Computed values

We ran r2SCAN meta-GGA on YNbO$_4$ (space group P2$_1$/c, No. 14) and found that its theoretical density is 5.187 g/cm3, its mean NN distance is 2.010 Å, its a-axis length is 5.836 Å, its cell length b is 4.970 Å, its unit cell dimension c is 5.786 Å and its conventional unit cell angle β is 110.3 deg. Experiment gives YNbO4 (β-fergusonite, C2/c) a density of 5.57 g/cm³ (calculated from cell).
When Ni (space group Fm-3m) is calculated with DFT (PBEsol) (remark: doubtful), the theoretical density is 9.383 g/cm3. Measurements on Ni (Fm-3m) find a density of 8.9 g/cm³ (cubic, 293 K).
We ran PBE+D3(BJ) on WSSe (space group P3m1) and found that its theoretical density is 8.793 g/cm3, its mean NN distance is 2.462 Å, its a-axis length is 3.214 Å, its unit cell dimension c is 24.91 Å and its mean W-site bond distance (CN = 6) is 2.471 Å.
We ran DFT (PBEsol) on CoSe (space group P6$_3$/mmc, No. 194) and found that its theoretical density is 8.213 g/cm3, its mean NN distance is 2.415 Å, its a-axis length is 3.551 Å, its unit cell dimension c is 5.105 Å and its mean Co-site bond distance (CN = 8) is 2.450 Å. In experiments on it, the density is 7.65 g/cm³ (288 to 298 K) and a = 3.61, c = 5.28 Å (freboldite).
When MnAl (space group Pm-3m) is calculated with DFT (PBEsol), the theoretical density is 5.496 g/cm3, the mean NN distance is 2.524 Å, the a-axis length is 2.914 Å and the mean Al-site bond distance (CN = 8) is 2.524 Å. Experimentally, MnAl (Pm-3m) has a = 2.98 Å (CsCl type). Experimentally, MnAl (τ (L1_0), P4/mmm) has a density of 5.2 g/cm³.
We ran r2SCAN meta-GGA on In2AuSb3 (space group P-3m1) and found that its theoretical density is 8.222 g/cm3, its mean NN distance is 2.906 Å, its a-axis length is 4.255 Å, its unit cell dimension c is 10.20 Å and its mean Au-site bond distance (CN = 6) is 2.820 Å.
We ran DFT (PBEsol) on TaSiC$_2$ (space group P3m1, No. 156) (P3m1 ordering, 12% unlike pairs) and found that its theoretical density is 7.972 g/cm3, its mean NN distance is 1.962 Å, its a-axis length is 3.209 Å and its unit cell dimension c is 21.78 Å.
We ran rev-vdW-DF2 on ReSnS2Se2 (space group P3m1) and found that its theoretical density is 6.699 g/cm3, its mean NN distance is 2.541 Å, its a-axis length is 3.617 Å, its unit cell dimension c is 11.53 Å and its mean Re-site bond distance (CN = 6) is 2.497 Å.
We ran DFT (PBEsol) on TiTaC$_2$ (space group R$\bar{3}$m, No. 166) and found that its theoretical density is 10.02 g/cm3, its mean NN distance is 2.182 Å, its a-axis length is 3.098 Å, its unit cell dimension c is 15.13 Å and its mean Ti-site bond distance (CN = 6) is 2.175 Å.
We ran DFT (PBEsol) on Tl2ClBr (space group Fd-3m) and found that its theoretical density is 6.552 g/cm3, its mean NN distance is 3.190 Å and its a-axis length is 12.86 Å.
When SiGe (space group P63/mmc) is calculated with DFT (PBE), the theoretical density is 4.556 g/cm3, the mean NN distance is 2.641 Å, the a-axis length is 3.826 Å, the unit cell dimension c is 5.791 Å and the shortest Si nearest-neighbor distance is 2.641 Å.
When MgAg$_6$Cl$_8$ (space group Fm$\bar{3}$m, No. 225) ((110) biaxial strain, ε = -1.6%) is calculated with DFT (PBEsol), the theoretical density is 5.001 g/cm3, the mean NN distance is 2.593 Å, the distance from chlorine to the closest atom in its first coordination shell is 2.510 Å, the longest Cl bond length in the first coordination shell is 2.769 Å and the strain perpendicular to the (110) plane is 2.429 %.
We ran DFT (PBEsol) on AuCoIn$_2$Sn$_6$ (space group C2, No. 5) and found that its theoretical density is 8.671 g/cm3, its mean NN distance is 2.670 Å, its a-axis length is 6.388 Å, its cell length b is 11.48 Å, its unit cell dimension c is 6.255 Å and its conventional unit cell angle β is 90.39 deg.
We ran DFT (PBE) on tetragonal K2SnBr6 (space group P4/mnc) and found that its theoretical density is 3.511 g/cm3, its mean NN distance is 2.842 Å, its a-axis length is 7.555 Å, its unit cell dimension c is 11.21 Å and its shortest Sn nearest-neighbor distance is 2.650 Å. Experimentally, K2SnBr6 (phase not stated) has a density of 3.783 g/cm³.
When Mg$_4$Zn$_3$O$_7$ (space group C2/m, No. 12) (C2/m ordering, 52% unlike pairs) is calculated with DFT (PBEsol), the theoretical density is 5.051 g/cm3, the mean NN distance is 2.108 Å, the a-axis length is 13.05 Å, the cell length b is 3.000 Å, the unit cell dimension c is 7.337 Å and the conventional unit cell angle β is 111.9 deg.
We ran DFT (PBE) on Ca$_2$TiNbO$_6$ (space group P4/mmm, No. 123) and found that its theoretical density is 4.240 g/cm3, its mean NN distance is 2.110 Å, its a-axis length is 3.958 Å, its unit cell dimension c is 7.921 Å and its mean Ca-site bond distance (CN = 12) is 2.804 Å.